DFT results

* ScMgPd4Ga2 (R-3m): DFT-r2SCAN Bader volume averaged over Sc sites 9.8 Å3, Bader volume averaged over Mg sites 5.3 Å3, Bader volume averaged over Pd sites 19.9 Å3, Bader volume averaged over Ga sites 14.3 Å3
* Nb6Mo3Fe (P21/m): DFT-r2SCAN Bader volume averaged over Nb sites 15.8 Å3, Bader volume averaged over Mo sites 18.4 Å3, Bader volume averaged over Fe sites 15.6 Å3
* Sr2Ag4Al3 (Fmmm): DFT-r2SCAN Bader volume averaged over Sr sites 18.8 Å3, Bader volume averaged over Ag sites 25.2 Å3, Bader volume averaged over Al sites 18.6 Å3
* CrNbSe5 (P2_1/m): r²SCAN+rVV10 Bader volume averaged over Cr sites 10.4 Å3, Bader volume averaged over Nb sites 12.9 Å3, Bader volume averaged over Se sites 25.6 Å3
* Rb2Au2ThSe4 (C2/m): r²SCAN+rVV10 Bader volume averaged over Rb sites 27.5 Å3, Bader volume averaged over Au sites 23.9 Å3, Bader volume averaged over Th sites 21.2 Å3, Bader volume averaged over Se sites 32.5 Å3
* ZnTi5N6 (C2/m): DFT-r2SCAN Bader volume averaged over Zn sites 8.0 Å3, Bader volume averaged over Ti sites 7.7 Å3, Bader volume averaged over N sites 11.4 Å3
* VW8Mo4 (R-3m): DFT-r2SCAN Bader volume averaged over V sites 10.2 Å3, Bader volume averaged over W sites 16.7 Å3, Bader volume averaged over Mo sites 14.9 Å3
* Sr4AlGe3 (Pmm2): DFT-r2SCAN Bader volume averaged over Sr sites 22.1 Å3, Bader volume averaged over Al sites 33.6 Å3, Bader volume averaged over Ge sites 38.9 Å3